DFT results

Calculations on the (001) surface of TiWAl (space group Fmm2) (14.0 Å film) with WC yield a DOS within ~0.2 eV of E_F of 1.090 states/eV per atom.
With LDA, we obtain for a neutral Ni vacancy (site 2 of 2) in CoNi3Si8 (space group Pmmm) (24-atom cell) a mean radial displacement of the defect's first coordination shell (positive outward) of -0.117 Å and a displacement d_max of the most displaced host atom of 0.139 Å.
With PBE, we obtain for B substituting for C (site 2 of 2) in 4H-SiC (space group P63mc) (1 in 16) (remark: doubtful: it includes the strain energy of another functional's geometry) a substitution energy of 2.1 eV.
With PW91, we obtain for the (001) surface of Co₃Fe₂ (space group #139) (thickness t = 7.1 Å) a DOS within ~0.2 eV of E_F of 0.714 states/eV per atom, a near-E_F spin polarization of -62.89 % and a largest atomic spin magnetic moment of 2.700 μ_B.
Calculations on a (111) thin film of Ni₃Pt (approximately 8 Å thick, with Fe on the outermost Pt sites) with r2SCAN yield a DOS within ~0.2 eV of E_F of 0.758 states/eV per atom, a near-E_F spin polarization of -59.29 % and a largest atomic spin magnetic moment of 3.339 μ_B.
With PBE+D3, we obtain for phosphorus substituting for tellurium (site 1 of 2) in Cd₆S₃SeTe₂ (space group #156) (site fraction 1/6) (remark: doubtful: it includes the strain energy of another functional's geometry) a substitution energy of 1.0 eV.
With PBE, we obtain for the (001) surface of CdLa₂O₆Sn (space group #14) (thickness t = 12.0 Å) a conduction band minimum below the vacuum level of 3.4 eV.
With vdW-DF-C09, we obtain for HFeSe2 (space group Pnnm) a magnetization M of 0.3 μ_B/atom.